Compound & Symmetry & Functional & Harmonic mean of the directional hole effective masses [mₑ] & Shear modulus (VRH average) [GPa] & E$_{VRH}$ [GPa] & Single-crystal elastic constant C11 [GPa] & Single-crystal elastic constant C12 [GPa] \\
\hline
MgHgZn$_2$S$_4$ (magnesium mercury zinc sulfide) & #156 & PBE & 0.439 & 22.56 & 60.14 & 89.64 & 45.17 \\